Relaxed structures from a DFT study of Cd on Al's site at the Sb core of the 30° Shockley partial in AlSb (F-43m)

They can include metastable forms and reference structures, such as a clean host or a free molecule. Learned potentials proposed many of the starting structures, and made any amorphous part.

The defect in the dipole's cell (Al287CdSb288, charge -3), relaxed in r2SCAN:
576
Lattice="23.3494 -21.4254 1.0394 22.1577 21.4254 -0.9375 0 0 17.4789" pbc="T T T"
Sb 13.608 10.246 -0.401
Al 16.149 11.128 -0.264
Al 31.298 11.153 -0.321
Sb 18.723 6.673 -0.218
Sb 26.311 6.672 -0.178
Al 21.249 7.557 -0.178
Al 28.825 7.562 -0.235
Sb 21.228 10.234 -0.189
Sb 28.793 10.231 -0.236
Al 23.753 11.125 -0.18
Sb 16.179 13.812 -0.232
Al 18.718 14.696 -0.152
Al 26.279 14.696 -0.165
Al 26.382 4.001 -0.121
Sb 23.757 13.799 -0.136
Sb 18.781 17.373 -0.057
Sb 26.306 17.368 -0.072
Al 16.542 0.42 0.047
Al 21.32 18.28 -0.026
Sb 14.126 -0.55 0.158
Al 14.161 -3.186 0.316
Al 29.267 -3.116 0.251
Sb 31.91 -7.558 0.422
Sb 34.461 -3.906 0.416
Al 11.693 -6.855 0.494
Al 34.443 -6.612 0.523
Sb 11.716 -4.237 0.518
Sb 9.139 -7.624 0.657
Al 6.659 -3.137 0.81
Al 37.022 -3.063 0.913
Sb 6.679 -0.46 1.086
Al 4.239 0.471 1.1
Sb 44.857 -0.463 1.176
Al 42.372 0.449 1.238
Sb 4.608 3.134 1.345
Sb 37.187 -0.402 1.37
Al 7.199 3.968 1.444
Sb 7.243 6.663 1.522
Al 37.576 4.084 1.62
Sb 37.619 6.744 1.658
Al 9.79 7.546 1.708
Sb 12.432 3.034 1.803
Sb 35.068 3.263 1.812
Al 32.585 7.624 1.808
Sb 32.571 10.278 1.836
Al 12.341 11.169 1.759
Al 14.952 3.973 1.933
Sb 14.904 6.664 1.858
Sb 30.093 6.681 1.942
Sb 17.425 10.238 1.933
Al 30.155 4.007 2.005
Sb 22.528 6.673 2.014
Al 17.436 7.556 1.953
Al 25.047 7.562 2.007
Sb 25.016 10.233 2
Al 19.957 11.125 1.994
Al 27.535 11.125 1.959
Sb 19.973 13.803 2.036
Sb 27.529 13.791 2.001
Sb 10.426 -0.702 2.142
Sb 32.738 -0.449 2.119
Sb 20.078 3.112 2.052
Sb 27.65 3.11 2.069
Al 22.593 3.999 2.073
Al 22.502 14.697 2.058
Al 25.073 18.282 2.134
Sb 17.807 -0.46 2.246
Sb 25.304 -0.459 2.216
Al 12.844 0.393 2.248
Al 20.283 0.442 2.225
Al 27.81 0.437 2.179
Sb 22.548 17.371 2.152
Sb 20.392 -18.297 2.402
Al 22.917 -17.393 2.371
Sb 22.992 -14.716 2.447
Al 22.991 -6.689 2.446
Sb 22.931 -4.016 2.369
Al 17.893 -3.132 2.387
Al 25.45 -3.13 2.377
Al 17.975 -13.805 2.507
Al 25.525 -13.828 2.463
Sb 17.979 -11.137 2.531
Sb 25.548 -11.149 2.487
Al 28.085 -10.271 2.543
Al 20.496 -10.249 2.483
Sb 20.473 -7.577 2.46
Sb 28.074 -7.589 2.504
Al 15.445 -6.735 2.542
Sb 15.414 -4.078 2.489
Sb 30.562 -4.009 2.479
Al 33.087 -3.074 2.532
Al 30.604 -6.688 2.582
Al 35.05 0.724 2.62
Sb 33.161 -11.177 2.694
Al 12.951 -10.319 2.658
Sb 12.953 -7.678 2.671
Sb 35.712 -7.555 2.741
Al 10.436 -3.318 2.671
Al 7.886 -6.735 2.863
Sb 7.894 -4.08 2.949
Al 38.261 -6.701 2.982
Sb 38.318 -4.021 3.074
Al 40.881 -3.144 3.177
Al 8.169 0.359 3.228
Sb 3.003 -0.462 3.257
Al 0.535 0.458 3.311
Sb 41.134 -0.474 3.409
Al 38.642 0.401 3.511
Sb 8.513 3.03 3.617
Sb 38.795 3.103 3.756
Al 11.097 3.876 3.943
Sb 11.074 6.596 3.909
Al 36.368 7.618 3.868
Al 33.866 4.187 4.009
Sb 33.829 6.824 4.001
Al 13.604 7.54 4.02
Sb 13.609 10.242 3.967
Al 31.312 11.15 4.043
Al 28.832 7.575 4.132
Sb 28.8 10.243 4.132
Al 16.147 11.131 4.107
Sb 16.17 13.818 4.141
Sb 16.268 3.104 4.158
Sb 31.424 3.112 4.178
Al 18.789 3.997 4.22
Al 26.381 4.002 4.247
Sb 18.727 6.675 4.152
Sb 26.319 6.675 4.19
Al 21.252 7.56 4.192
Sb 21.231 10.237 4.18
Al 23.756 11.129 4.189
Sb 23.766 13.803 4.23
Al 18.71 14.697 4.224
Al 26.288 14.705 4.2
Al 31.518 0.416 4.329
Sb 23.873 3.109 4.27
Sb 18.766 17.374 4.327
Sb 26.332 17.375 4.283
Sb 21.548 -0.454 4.419
Sb 29.021 -0.457 4.409
Al 16.498 0.432 4.388
Al 24.044 0.438 4.397
Al 21.304 18.28 4.354
Al 21.663 -3.126 4.548
Sb 14.024 -0.481 4.486
Sb 24.156 -18.291 4.551
Al 19.141 -17.4 4.604
Al 26.705 -17.394 4.575
Al 21.734 -13.825 4.64
Sb 24.261 -7.583 4.641
Al 19.212 -6.69 4.65
Sb 19.158 -4.02 4.58
Sb 26.732 -4.024 4.587
Al 14.123 -3.156 4.64
Al 29.254 -3.119 4.629
Sb 19.214 -14.722 4.676
Sb 26.781 -14.714 4.652
Al 29.335 -13.855 4.738
Sb 29.363 -11.162 4.741
Sb 21.752 -11.147 4.667
Al 16.725 -10.26 4.733
Al 24.278 -10.259 4.667
Sb 16.707 -7.598 4.724
Al 26.789 -6.7 4.672
Sb 14.215 -11.156 4.836
Sb 31.913 -7.557 4.792
Al 11.681 -6.776 4.846
Sb 34.478 -3.906 4.781
Al 31.899 -10.256 4.854
Al 34.448 -6.614 4.89
Sb 11.663 -4.135 4.865
Sb 9.149 -7.617 5.022
Al 6.692 -3.118 5.17
Al 35.109 0.723 5.236
Al 37.061 -3.098 5.263
Sb 6.801 -0.448 5.395
Al 4.328 0.454 5.411
Sb 44.794 -0.463 5.586
Sb 37.418 -0.472 5.723
Al 42.305 0.447 5.653
Sb 4.63 3.123 5.702
Al 7.23 3.927 5.81
Sb 7.256 6.635 5.88
Al 37.602 4.086 5.961
Sb 37.629 6.745 6.031
Sb 35.111 3.239 6.137
Al 9.802 7.522 6.064
Al 12.34 11.165 6.127
Sb 10.29 -0.62 6.194
Sb 12.435 3.037 6.197
Sb 14.907 6.667 6.231
Al 32.581 7.644 6.213
Sb 32.57 10.298 6.223
Al 14.95 3.977 6.313
Al 30.146 4.018 6.343
Sb 30.09 6.692 6.312
Al 17.438 7.558 6.323
Sb 17.429 10.24 6.3
Al 27.539 11.134 6.328
Sb 20.081 3.115 6.428
Sb 27.644 3.114 6.439
Al 22.598 3.999 6.446
Sb 22.531 6.675 6.383
Al 25.05 7.565 6.375
Sb 25.02 10.238 6.369
Al 19.962 11.125 6.362
Sb 19.982 13.802 6.401
Sb 27.537 13.802 6.368
Al 22.511 14.699 6.423
Sb 32.955 -0.388 6.473
Sb 22.567 17.373 6.513
Al 25.096 18.286 6.49
Sb 17.763 -0.453 6.595
Sb 25.283 -0.462 6.608
Al 12.673 0.367 6.618
Al 20.256 0.443 6.579
Al 27.775 0.441 6.581
Al 22.905 -17.393 6.746
Sb 22.931 -4.019 6.749
Sb 20.377 -18.298 6.778
Sb 22.987 -14.715 6.82
Al 25.519 -13.822 6.835
Sb 20.475 -7.578 6.839
Al 22.992 -6.692 6.822
Sb 15.38 -4.03 6.836
Sb 30.587 -3.984 6.843
Al 17.875 -3.124 6.75
Al 25.447 -3.132 6.753
Al 17.982 -13.807 6.878
Sb 17.985 -11.141 6.909
Sb 25.549 -11.143 6.857
Al 28.086 -10.261 6.909
Al 20.499 -10.249 6.858
Sb 28.083 -7.577 6.871
Al 15.428 -6.697 6.9
Al 30.615 -6.668 6.948
Al 33.118 -3.039 6.889
Al 12.942 -10.276 7.028
Sb 12.931 -7.625 7.03
Al 10.402 -3.119 7.023
Sb 33.165 -11.195 7.056
Sb 35.708 -7.558 7.112
Al 7.892 -6.711 7.226
Sb 7.91 -4.059 7.316
Al 38.255 -6.699 7.363
Sb 38.3 -4.016 7.472
Al 40.861 -3.136 7.561
Sb 3.068 -0.457 7.581
Al 8.285 0.332 7.636
Al 0.592 0.456 7.653
Sb 41.041 -0.458 7.836
Al 38.542 0.476 7.972
Sb 8.517 3.027 8.007
Sb 38.78 3.149 8.141
Al 36.364 7.624 8.235
Al 11.087 3.891 8.323
Sb 11.076 6.608 8.281
Sb 13.612 10.247 8.336
Al 33.864 4.067 8.352
Sb 33.853 6.736 8.359
Al 13.605 7.546 8.391
Al 31.303 11.18 8.414
Sb 16.265 3.11 8.534
Sb 31.389 3.14 8.536
Sb 18.727 6.679 8.524
Al 28.828 7.575 8.504
Sb 28.8 10.247 8.503
Al 16.152 11.129 8.475
Sb 16.181 13.813 8.507
Al 31.604 0.477 8.617
Sb 23.873 3.11 8.644
Al 18.784 4 8.593
Al 26.383 4.006 8.62
Sb 26.314 6.679 8.562
Al 21.254 7.563 8.562
Sb 21.233 10.24 8.55
Al 23.758 11.132 8.558
Sb 23.768 13.807 8.6
Al 18.721 14.697 8.588
Al 26.29 14.71 8.567
Sb 29.099 -0.447 8.746
Sb 18.788 17.373 8.684
Sb 26.332 17.38 8.654
Al 21.329 18.28 8.716
Sb 13.987 -0.462 8.812
Sb 21.51 -0.453 8.787
Al 16.467 0.436 8.753
Al 24.01 0.437 8.773
Sb 24.17 -18.291 8.911
Al 26.718 -17.397 8.928
Sb 19.136 -4.015 8.949
Al 21.645 -3.125 8.917
Al 19.143 -17.395 8.984
Sb 26.788 -14.716 9.013
Al 21.736 -13.823 9.015
Sb 21.758 -11.146 9.039
Al 24.283 -10.257 9.04
Sb 24.269 -7.58 9.012
Al 19.197 -6.686 9.019
Al 26.797 -6.694 9.041
Sb 26.744 -4.017 8.955
Al 14.1 -3.13 9.013
Al 29.269 -3.114 8.993
Sb 19.215 -14.718 9.052
Al 29.34 -13.856 9.087
Sb 29.364 -11.162 9.101
Al 16.713 -10.252 9.097
Sb 16.687 -7.587 9.082
Sb 14.195 -11.136 9.208
Al 31.899 -10.255 9.209
Sb 31.909 -7.557 9.156
Al 11.665 -6.71 9.21
Sb 11.624 -4.064 9.209
Sb 34.461 -3.907 9.155
Al 34.442 -6.613 9.261
Sb 9.146 -7.593 9.389
Al 6.693 -3.118 9.536
Al 37.022 -3.064 9.653
Sb 6.794 -0.443 9.748
Al 4.324 0.459 9.776
Sb 44.871 -0.465 9.937
Al 42.382 0.446 9.99
Sb 37.185 -0.404 10.114
Sb 4.626 3.131 10.068
Al 7.215 3.967 10.159
Sb 7.25 6.666 10.242
Al 37.577 4.083 10.361
Sb 37.622 6.743 10.4
Al 9.793 7.559 10.419
Al 32.587 7.64 10.546
Al 12.344 11.173 10.495
Sb 12.427 3.048 10.569
Sb 35.069 3.264 10.552
Sb 14.907 6.673 10.602
Sb 32.569 10.299 10.573
Sb 10.281 -0.581 10.661
Al 14.941 3.983 10.687
Al 30.157 4.014 10.744
Sb 30.096 6.691 10.68
Al 17.438 7.562 10.695
Al 25.046 7.565 10.747
Sb 17.43 10.244 10.673
Sb 25.019 10.238 10.739
Al 19.962 11.13 10.733
Al 27.537 11.135 10.697
Sb 27.534 13.802 10.737
Sb 20.072 3.114 10.8
Sb 27.653 3.114 10.808
Al 22.589 3.999 10.816
Sb 22.527 6.674 10.754
Sb 19.983 13.809 10.774
Al 22.514 14.704 10.794
Sb 32.739 -0.45 10.858
Al 27.811 0.441 10.92
Sb 22.571 17.379 10.89
Al 25.104 18.29 10.864
Sb 25.305 -0.458 10.957
Sb 17.727 -0.446 10.971
Al 12.683 0.374 10.985
Al 20.225 0.44 10.951
Sb 20.397 -18.299 11.143
Al 22.922 -17.396 11.11
Sb 22.931 -4.015 11.111
Al 17.852 -3.118 11.122
Al 25.449 -3.129 11.118
Sb 22.996 -14.718 11.188
Al 17.976 -13.803 11.249
Al 25.529 -13.829 11.202
Sb 25.552 -11.15 11.226
Al 20.497 -10.247 11.224
Sb 20.473 -7.576 11.201
Sb 28.076 -7.589 11.24
Al 22.992 -6.688 11.187
Sb 15.358 -4.034 11.201
Sb 30.564 -4.01 11.218
Sb 17.981 -11.135 11.272
Al 28.087 -10.27 11.275
Al 15.415 -6.693 11.265
Al 30.606 -6.689 11.32
Al 33.089 -3.074 11.271
Sb 33.163 -11.168 11.418
Al 12.926 -10.229 11.4
Sb 12.896 -7.561 11.415
Al 10.386 -3.088 11.402
Al 35.049 0.725 11.361
Sb 35.715 -7.552 11.478
Al 7.888 -6.715 11.598
Al 38.264 -6.699 11.721
Sb 7.91 -4.065 11.68
Sb 38.322 -4.019 11.813
Al 40.886 -3.144 11.917
Al 8.227 0.416 11.933
Sb 3.105 -0.453 11.979
Al 0.61 0.45 12.048
Sb 41.136 -0.475 12.154
Al 38.644 0.399 12.253
Sb 8.491 3.086 12.361
Sb 38.8 3.1 12.493
Sb 11.064 6.655 12.63
Al 36.363 7.635 12.594
Al 11.066 3.954 12.665
Al 33.866 4.191 12.746
Sb 33.828 6.829 12.737
Sb 13.613 10.257 12.706
Al 13.605 7.557 12.76
Al 16.151 11.14 12.846
Al 31.314 11.162 12.782
Sb 16.247 3.102 12.907
Sb 31.425 3.114 12.915
Sb 18.722 6.674 12.895
Sb 26.319 6.676 12.929
Al 21.248 7.559 12.932
Al 28.832 7.58 12.87
Sb 21.232 10.237 12.919
Sb 28.801 10.25 12.871
Al 23.757 11.131 12.928
Sb 16.175 13.825 12.88
Al 26.293 14.707 12.939
Sb 23.871 3.109 13.01
Al 18.769 3.993 12.965
Al 26.38 4.002 12.986
Sb 23.769 13.806 12.969
Al 18.717 14.702 12.962
Sb 26.34 17.381 13.03
Sb 21.522 -0.452 13.139
Sb 29.023 -0.458 13.147
Al 16.406 0.421 13.132
Al 24.025 0.436 13.127
Al 31.519 0.417 13.067
Sb 18.776 17.379 13.065
Al 21.318 18.282 13.088
Sb 13.934 -0.482 13.18
Sb 24.171 -18.293 13.286
Al 19.145 -17.402 13.343
Al 26.719 -17.4 13.299
Sb 19.139 -4.013 13.306
Sb 26.733 -4.027 13.325
Al 21.647 -3.123 13.28
Sb 19.218 -14.723 13.415
Sb 26.791 -14.718 13.388
Al 21.738 -13.826 13.379
Sb 21.756 -11.149 13.405
Al 24.281 -10.26 13.406
Sb 16.691 -7.58 13.442
Sb 24.264 -7.584 13.38
Al 19.201 -6.683 13.381
Al 26.792 -6.702 13.411
Al 14.091 -3.116 13.38
Al 29.255 -3.121 13.368
Al 29.339 -13.844 13.458
Sb 29.365 -11.154 13.473
Sb 14.206 -11.134 13.549
Al 16.719 -10.243 13.463
Sb 31.915 -7.557 13.529
Sb 34.479 -3.905 13.52
Al 31.903 -10.256 13.587
Al 11.63 -6.638 13.616
Al 34.449 -6.613 13.629
Sb 11.574 -3.958 13.643
Sb 9.14 -7.603 13.762
Al 6.713 -3.146 13.907
Al 37.061 -3.098 14.002
Al 35.106 0.726 13.975
Sb 6.916 -0.469 14.107
Al 4.42 0.449 14.162
Sb 44.826 -0.46 14.311
Al 42.328 0.447 14.385
Sb 4.634 3.128 14.441
Sb 37.414 -0.471 14.461
Al 7.204 3.994 14.529
Sb 7.25 6.683 14.617
Al 37.602 4.087 14.692
Sb 37.629 6.746 14.753
Al 9.802 7.545 14.804
Sb 12.364 3.143 14.892
Sb 35.111 3.241 14.874
Al 12.343 11.173 14.868
Al 14.901 3.986 15.042
Sb 14.906 6.677 14.971
Sb 30.089 6.69 15.049
Al 32.58 7.642 14.95
Sb 17.43 10.246 15.04
Sb 32.568 10.296 14.959
Al 30.145 4.016 15.081
Sb 22.525 6.669 15.122
Al 17.435 7.565 15.063
Al 25.044 7.557 15.114
Sb 25.011 10.228 15.109
Al 19.963 11.128 15.102
Al 27.529 11.116 15.069
Sb 19.984 13.805 15.141
Sb 27.514 13.78 15.114
Sb 32.954 -0.389 15.212
Sb 20.074 3.11 15.165
Sb 27.644 3.111 15.177
Al 22.591 3.994 15.185
Al 22.513 14.701 15.163
Al 25.098 18.288 15.234
Sb 17.748 -0.455 15.315
Sb 25.276 -0.464 15.336
Al 20.241 0.437 15.307
Al 27.77 0.438 15.315
Sb 22.569 17.376 15.254
Sb 20.385 -18.298 15.515
Al 22.915 -17.396 15.481
Sb 22.926 -4.018 15.478
Al 17.865 -3.124 15.484
Al 25.443 -3.134 15.487
Cd 12.617 0.417 15.471
Sb 22.993 -14.718 15.558
Al 17.982 -13.802 15.61
Al 25.526 -13.826 15.571
Sb 17.983 -11.135 15.636
Sb 25.553 -11.145 15.595
Al 28.09 -10.264 15.649
Al 20.498 -10.247 15.591
Sb 20.471 -7.576 15.567
Sb 28.085 -7.579 15.611
Al 15.427 -6.695 15.632
Al 22.989 -6.69 15.556
Sb 15.37 -4.033 15.56
Sb 30.588 -3.988 15.583
Al 33.119 -3.039 15.629
Al 12.938 -10.275 15.745
Sb 12.925 -7.622 15.733
Al 30.618 -6.672 15.688
Sb 33.166 -11.177 15.798
Sb 35.71 -7.552 15.853
Al 7.869 -6.759 15.974
Al 10.362 -3.243 15.968
Al 38.257 -6.696 16.102
Sb 7.859 -4.113 16.08
Sb 38.302 -4.014 16.21
Al 40.863 -3.133 16.296
Sb 3.103 -0.453 16.317
Al 7.964 0.428 16.429
Al 0.614 0.454 16.384
Sb 41.042 -0.455 16.561
Sb 10.313 -0.683 16.698
Al 38.542 0.48 16.704
Sb 8.456 3.081 16.733
Sb 38.78 3.154 16.876
Al 11.06 3.914 17.035
Sb 11.054 6.627 17.037
Al 36.368 7.609 16.96
Al 33.863 4.063 17.089
Sb 33.853 6.731 17.095
Al 13.596 7.544 17.129
Sb 16.251 3.089 17.254
Sb 31.387 3.137 17.274
Al 18.769 3.992 17.326
Al 31.6 0.475 17.355
Sb 23.872 3.106 17.38
Sb 21.514 -0.455 17.513
Sb 29.094 -0.449 17.482
Al 24.012 0.433 17.505
Sb 24.171 -18.292 17.653
Al 19.144 -17.393 17.719
Al 26.717 -17.399 17.67
Al 21.736 -13.823 17.749
Sb 24.266 -7.58 17.748
Sb 19.142 -4.02 17.675
Sb 26.741 -4.019 17.691
Al 21.649 -3.126 17.651
Sb 19.214 -14.715 17.786
Sb 26.789 -14.717 17.755
Al 29.338 -13.849 17.839
Sb 29.363 -11.158 17.848
Sb 21.756 -11.145 17.774
Al 16.715 -10.258 17.83
Al 24.282 -10.257 17.776
Sb 16.692 -7.593 17.811
Al 19.201 -6.69 17.752
Al 26.795 -6.696 17.779
Sb 14.202 -11.156 17.917
Al 31.9 -10.257 17.959
